Calculated properties

compound & case & theory & remark & Arrhenius activation energy of the reaction from the adsorbed state (250 °C) [eV] & log10 of the rate constant of the reaction from the adsorbed state in s⁻¹ (250 °C) & log10 of the reverse rate constant in s⁻¹ (250 °C) & Arrhenius activation energy of desorption of the gaseous product (250 °C) [eV] & log10 of the rate constant of desorption of the gaseous product in s⁻¹ (250 °C) & log10 of the reaction probability per collision (250 °C) \\
\hline
a-SiO$_{2}$ (4.1 OH/nm²) & reaction O-H* + AlMe3 → O-AlMe2* + CH4 (AlMe3 = trimethylaluminium) at a full inhibitor layer of acetic acid (bound by AcOH + OH* → C2H3O2* + H2O; 3.4 per nm²), 1.45 nm² supercell, gas pressure 10 Pa & transition-state theory on HSE06-D3(BJ)//r2SCAN+rVV10 & not checked against measurements; one patch of a glass that a learned potential made; the slab has a lower form; with estimated vibrations & 1.12 & 2.3 & -13.3 & 0.08 & 12.2 & -5.5 \\